{"formula": "SmRhSn", "sg": "P-62m, no. 189", "xc": "DFT (r2SCAN)", "5d-projected local density of states at the Fermi level per eV per samarium atom": 0.80, "4d-projected local density of states at the Fermi level per eV per rhodium atom": 0.63, "5s-projected local density of states at the Fermi level per eV per tin atom": 0.021, "5p-projected local density of states at the Fermi level per eV per tin atom": 0.81}
{"formula": "YSc12Al3", "sg": "P4/mmm", "xc": "DFT (r2SCAN)", "4d-projected local density of states at the Fermi level per eV per yttrium atom": 1.12, "3d-projected local density of states at the Fermi level per eV per scandium atom": 0.90, "3p-projected local density of states at the Fermi level per eV per aluminum atom": 0.19}